Simulation summary

GeSi5N8 [Pm, No. 6], neutral v_N center (site 7 of 8), 28 atoms/cell / DFT (PBE) / mean radial displacement of the defect's first coordination shell (positive outward): -0.088 angstrom / largest host-atom relaxation distance: 0.149 angstrom
ScTaReZn [F-43m, No. 216], neutral Sc_Re center, 32 atoms/cell / DFT (PBEsol) / mean radial displacement of the defect's first coordination shell (positive outward): 0.099 angstrom / largest host-atom relaxation distance: 0.136 angstrom
Zn2TiO4 [P4122, No. 91], neutral Zn_Ti center, 28 atoms/cell / DFT (PBE) / mean radial displacement of the defect's first coordination shell (positive outward): 0.095 angstrom / largest host-atom relaxation distance: 0.140 angstrom
CoAl7 [P-6m2, No. 187], neutral v_Al center (site 1 of 4), 32 atoms/cell / DFT (PBEsol) / mean radial displacement of the defect's first coordination shell (positive outward): -0.132 angstrom / largest host-atom relaxation distance: 0.175 angstrom